First-principles data

DFT-HSE06 predicts that the (110) surface of Tl2ReCl2Br4 (C2/m) (17.2 Å film) (remark: not the ground state) has a mean nearest-neighbor separation of 2.641 Å, an extent of the slab's atomic coordinates along the surface normal of 15.11 Å and a minimum atomic pair distance r$_{min}$ of 2.344 Å.
DFT-r2SCAN predicts that Y$_{2}$CuSe (100) (Cmcm) (3.9 Å film) has a mean nearest-neighbor separation of 2.752 Å, an extent of the slab's atomic coordinates along the surface normal of 2.761 Å and a minimum atomic pair distance r$_{min}$ of 2.679 Å.
DFT-PBEsol predicts that a slab model of the (001) surface of CoNi$_{2}$ (about 12 Å thick ({111} on the underlying cubic axes), with Fe for the outermost Ni) has a mean nearest-neighbor separation of 2.426 Å, a height difference Δz between the highest and lowest atoms of 10.06 Å and a d$_{NN}$ between a substituted site and the rest of the film of 2.443 Å.
r2SCAN+D3(BJ) gives a 2D sheet of UB$_{2}$O$_{6}$ (C2) (1 layer) a mean nearest-neighbor separation of 1.479 Å, a height difference Δz between the highest and lowest atoms of 3.514 Å, an a-axis lattice constant of 4.213 Å and a cell length b of 12.64 Å.
DFT-r2SCAN predicts that CoNi$_{2}$Ga$_{6}$ (10$\bar{1}$0) (P$\bar{3}$m1) (10.4 Å film) has a mean nearest-neighbor separation of 2.379 Å, an extent of the slab's atomic coordinates along the surface normal of 9.114 Å and a minimum atomic pair distance r$_{min}$ of 2.326 Å.
DFT-r2SCAN gives ordered Hf$_{0.5}$Zr$_{0.5}$AsS (100) (Imm2) (5.3 Å film) a mean nearest-neighbor separation of 2.500 Å, an extent of the slab's atomic coordinates along the surface normal of 4.339 Å and a minimum atomic pair distance r$_{min}$ of 2.403 Å.
DFT-PBEsol gives a slab model of the (010) surface of Y$_{2}$ScRh$_{3}$ (about 14 Å thick ({110} on the underlying cubic axes), with Co for the outermost Rh) a mean nearest-neighbor separation of 2.719 Å, a height difference Δz between the highest and lowest atoms of 11.65 Å and a d$_{NN}$ between a substituted site and the rest of the film of 2.490 Å.
DFT-PBEsol predicts that rock-salt NpS (110) (9.6 Å film) has a mean nearest-neighbor separation of 2.678 Å, an extent of the slab's atomic coordinates along the surface normal of 7.802 Å and a minimum atomic pair distance r$_{min}$ of 2.631 Å.